Q: What does r2SCAN, intrinsic part, bands filled at 300 K give for W2CoB2 in Immm?
A: The r²SCAN intrinsic SHC for a spin current polarized along its flow direction is 72 ħ/e S/cm and the spin Hall conductivity (r2SCAN) is -221 ħ/e S/cm.

Q: What does r²SCAN give for TbPt2Cu3(11-20) in P6/mmm?
A: The work function is 4.19 eV.

Q: What does AMSET (on HSE06's bands) give for InSb3S6 in R3m?
A: The μ_n (photodiode) is 112.1 cm²/Vs and the photodiode hole mobility μ_h is 26.6 cm²/Vs.

Task: estimate the r2SCAN+rVV10 result for HgBiAs in P3m1.
Answer: ρ_calc 9.79 g/cm3, decomposition energy ΔE_d (compound minus competing phases) 84 meV/atom, atomisation energy per atom 2.06 eV/atom and total DOS at the Fermi energy 0.27 per eV per atom